{"compound": "K2BaPb", "space_group": "P6_3/mmc", "method": "r2SCAN+rVV10", "net magnetization [μB/atom]": 0.00}
{"compound": "Rb2GeI2Br2", "space_group": "Fmm2", "method": "r2SCAN+rVV10", "density ρ [g cm⁻³]": 4.05, "signed distance to the hull of all other phases (positive above) [meV per atom]": 4, "cohesive energy (E_coh) [eV per atom]": 2.93}
{"compound": "SrCuSeF", "space_group": "P4/nmm", "method": "r2SCAN+rVV10", "orientation-averaged dn/dp [10⁻³ per GPa]": 2.09, "maximum stress-optic coefficient [per TPa]": 20.3, "highest AO figure of merit for longitudinal acoustic waves [10⁻¹⁵ s³/kg]": 4.34, "largest Brillouin scattering figure of merit n⁷p²/ρv [10⁻⁹ m² s/kg]": 256.6}
{"compound": "Li2BC", "space_group": "P-6m2", "method": "r2SCAN+rVV10", "total solar absorptance of a smooth, flat surface [%]": 44, "LSPR quality factor −ε′/ε″ (λ = 633 nm)": 0.55, "reflectance (633 nm) [%]": 47}